Calculated properties

| crystal | symmetry | system | method | wave-like tunneling fraction of the lattice thermal conductivity at room temperature from the Boltzmann transport equation in r2SCAN with the mass of one element altered [%] | four-phonon scattering fraction for heat-carrying modes at room temperature from the Boltzmann transport equation with r2SCAN and an altered atomic mass for one element [%] | mean free path Λ$_{50}$ at which the normalized cumulative κ$_{lat}$ reaches 0.5 (r²SCAN BTE, one element's mass modified, T = 300 K) [nm] | κ$_{ph}$,a (300 K, r2SCAN BTE, modified mass for one atomic species) [W/m·K] | b-axis lattice thermal conductivity at room temperature (BTE, r2SCAN) with the atomic mass of one element changed [W/m·K] | κ$_{ph}$ ∥ c (300 K, phonon BTE, DFT-r2SCAN, modified mass for one element) [W/m·K] |
|---|---|---|---|---|---|---|---|---|---|
| triclinic PtSi$_{3}$P$_{2}$ | No. 1 | temperature: 300, grain: 20, mass of: Pt, mass: 28.1 | Boltzmann equation in r²SCAN, with Pt's mass set to 28.1 | 0.21 | 2.6 | 203.5 | 46.98 | 51.74 | 47.81 |
| rhombohedral DySbTe$_{3}$ | No. 160 | temperature: 300, mass of: Dy, mass: 209.0 | Boltzmann equation in r²SCAN+rVV10, with Dy's mass set to 209 | 2.45 | 6.7 | 34.6 | 2.91 | 2.91 | 0.91 |
| pyrite-type MgTe$_{2}$ | - | temperature: 300, mass of: Mg, mass: 101.0 | Boltzmann equation in r²SCAN, with Mg's mass set to 101 | 6.00 | 9.0 | 25.6 | 2.17 | 2.17 | 2.17 |
| scheelite-type LuAsO$_{4}$ | - | temperature: 300, grain: 20, mass of: As, mass: 50.9 | Boltzmann equation in r²SCAN, with As's mass set to 50.9 | 2.40 | 2.5 | 56.3 | 10.35 | 10.35 | 7.01 |
| tetragonal ZnBeO$_{2}$ | No. 122 | temperature: 300, grain: 20, mass of: Zn, mass: 9.0 | Boltzmann equation in r²SCAN, with Zn's mass set to 9 | 0.66 | 4.0 | 87.2 | 80.26 | 80.26 | 71.11 |
| orthorhombic LiGaS$_{2}$ | No. 33 | temperature: 300, mass of: Li, mass: 63.5 | Boltzmann equation in r²SCAN, with Li's mass set to 63.5 | 2.39 | 9.6 | 124.3 | 6.21 | 6.03 | 6.89 |
| orthorhombic Mg$_{2}$ZnS$_{3}$ | No. 36 | temperature: 300, mass of: Zn, mass: 24.3 | Boltzmann equation in r²SCAN+rVV10, with Zn's mass set to 24.3 | 0.97 | 14.3 | 90.9 | 25.34 | 28.37 | 28.84 |
| CuAu-ordered CuInS$_{2}$ | No. 115 | temperature: 300, mass of: S, mass: 55.0 | Boltzmann equation in r²SCAN, with S's mass set to 55 | 0.96 | 21.7 | 202.6 | 9.84 | 9.84 | 8.57 |